First-principles data

Ti4GaC2P in P-6m2 by r²SCAN → 2p orbital population per C atom (occupied states) 3.4, C 2p-band center vs. EF (occupied states) -3.31 eV, 3p orbital population per P atom (occupied states) 3.8, P 3p-band center vs. EF (occupied states) -3.39 eV
SnAu₂Ag₂ in P4/mbm, No. 127 by r²SCAN → 4d orbital population per Ag atom (occupied states) 9.8, Ag 4d-band center vs. EF (occupied states) -4.61 eV, 5d orbital population per Au atom (occupied states) 9.7, Au 5d-band center vs. EF (occupied states) -4.56 eV, 5s orbital population per Sn atom (occupied states) 1.7, Sn 5s-band center vs. EF (occupied states) -7.05 eV
CoFeAcB₂ in I-4m2, No. 119 by r²SCAN → 3d orbital population per Co atom (occupied states) 7.8, Co 3d-band center vs. EF (occupied states) -2.11 eV, 2p orbital population per B atom (occupied states) 2.5, B 2p-band center vs. EF (occupied states) -3.10 eV
PdCo₈Hf₃ in R3m, No. 160 by r²SCAN → 5d orbital population per Hf atom (occupied states) 3.2, Hf 5d-band center vs. EF (occupied states) -2.84 eV, 3d orbital population per Co atom (occupied states) 7.8, Co 3d-band center vs. EF (occupied states) -2.66 eV, 4d orbital population per Pd atom (occupied states) 9.3, Pd 4d-band center vs. EF (occupied states) -3.45 eV